When an O atom (bonded to 3 Ga; 3.06 Å from the defect) at an O vacancy (charge 0; the missing O was bonded to 3 Ga; nearest metals Ga at 1.7 Å, Ga at 1.7 Å, Ga at 2.1 Å, Ga at 3.1 Å and Ga at 3.2 Å) in amorphous Ga2O3 is calculated with r2SCAN (remark: such values missed their lab check; a learned potential made the glass), the quadrupole coupling C_Q of ¹⁷O is 6.34 MHz and the field-gradient asymmetry η is 0.36.

When the Si-O bond-breaking step in the aqueous etch of Si(OSiH<sub>3</sub>)(CH<sub>3</sub>)<sub>2</sub>-OSiH<sub>3</sub> (low-k organosilicate glass cluster model) by two HF (3 further explicit waters, etchant at 1 mol/L, its parts already together, direct path with no adduct) is calculated with ωB97M-V/C-PCM//B3LYP-D4 (remark: this method missed its lab check), the Gibbs energy of the reactant complex relative to the separated reactants (25 °C) is 36.5 kJ/mol, the Gibbs energy of the transition state relative to the separated reactants (Si-F forms, Si-O breaks and 5 H transfers, 25 °C) is 88.9 kJ/mol and the Gibbs energy of the product complex relative to the separated reactants (25 °C) is 27.1 kJ/mol.

When gaseous Ir(PF3)2 (name: bis(trifluorophosphine)iridium) is calculated with binary-encounter-Bethe (BEB) theory on G0W0 levels//ωB97X-D3(BJ) (remark: not checked against measurements), the peak total electron-impact ionization cross section is 19.1 Å² and the electron energy at the peak of the ionization cross section is 93 eV.

We ran PBEsol ΔSCF on r²SCAN+rVV10 geometries on an O atom (in C3H8AlO2; bonded to H and Al) of the adsorbed product of the step O-AlMe(OiPr)* + H2O → O-Al(OH)(OiPr)* + CH4 (earlier: AlMe2(OiPr) monomer binds at O-H and loses Me as CH4) on hydroxylated m-HfO<sub>2</sub>(-111) slab with 2.3 singly coordinated and 2.3 bridge-bonded OH groups per nm² of surface (coverage 0.76 per nm²) (remark: its lab check passed, but had no case like this; the product may have lower forms) and found that its core-level O 1s binding energy (from the vacuum level of the adsorbate-free surface, calibrated to one measured line) is 536.96 eV and its core-level O 1s binding-energy shift (relative to the substrate's own line) is 1.62 eV.

We ran HSE06 on r²SCAN geometries on an O vacancy with one H 2.2 Å away (charge 0; as H on metal; the missing O was bonded to 2 In and 1 Ga; the metals nearest to the vacant site are In at 1.7 Å, Ga at 1.9 Å, In at 2.9 Å, Zn at 3.2 Å and In at 3.4 Å) in amorphous oxide with a metal composition of In:Ga:Zn = 3:1:1 (remark: not checked against measurements; a learned potential made the glass; it may ionize in a larger cell; this form is never the stable one in HSE06) and found that its standard deviation of the whole ESR pattern from In, Ga and H hyperfine splittings is 142.4 mT, its standard deviation of the whole ESR pattern from In, Ga and H hyperfine splittings (without the nucleus that adds most) is 50.6 mT and its participation ratio of the spin (as a share of a cell of about 170 atoms) is 0.054.

When a complex of a Zr-for-Si substitution and interstitial Li (Zr<sub>Si</sub>–Li<sub>i</sub>) in α-quartz SiO<sub>2</sub> (net spin 0 μB at charge +1 and 1 μB at charge 0) is calculated with r2SCAN (remark: from an extrapolated curve; such values missed their lab check), the relaxation energy (charge 0, from the geometry of charge +1) is 1.17 eV and the Huang Rhys factor (charge 0, from the geometry of charge +1) is 32.

When an In atom (bonded to 5 O; 2.77 Å from the defect) at interstitial H (charge -1; as a hydroxyl; nearest metals In at 2.5 Å, In at 2.6 Å, In at 2.8 Å, In at 3.0 Å and In at 3.3 Å) in indium gallium oxide (amorphous, 3 In per 1 Ga) is calculated with HSE06 on r²SCAN geometries (remark: such values missed their lab check, which had only other elements; a learned potential made the glass; it may ionize in a larger cell; metals trap two of the electrons, and in HSE06 such forms are almost never as stable as charge +1), the quadrupole coupling C_Q of ¹¹⁵In is -265 MHz.

When an ordered monolayer of the carboxylic acid C7HF5O2 (R-COOH → RCOO* + ½ H2, R = pentafluorophenyl) on bare Ir(111) (3.14 molecules per nm², 2 per cell) is calculated with optB88-vdW on rev-vdW-DF2 geometries (remark: this kind of calculation missed its lab check; such changes were mostly too negative; noisy by about 0.05 eV), the change in work function on coating is -0.29 eV.